Formula	Case	Functional	¹⁴N isotropic hyperfine coupling constant [MHz]	¹⁴N anisotropic hyperfine constant b (A∥ = a + 2b) [MHz]	∫(ρ↑ − ρ↓) dV over the atom's Voronoi cell [electrons]	s-orbital spin population in the atom's PAW sphere [electrons]	p-projected spin magnetization within the atom's PAW sphere [electrons]
β-silicon nitride	oxygen–carbon defect pair (ON–CSi), charge 0, spin 1/2, on the N site with 3 Si at a mean 1.73 Å, about Cs symmetry, nucleus: N with 1 C at 1.46 Å and 2 Si at 1.76 to 1.78 Å, 1.46 Å from the atom with the most spin, mean of 2 alike	HSE06	5.28	2.65	0.054	0.001	0.014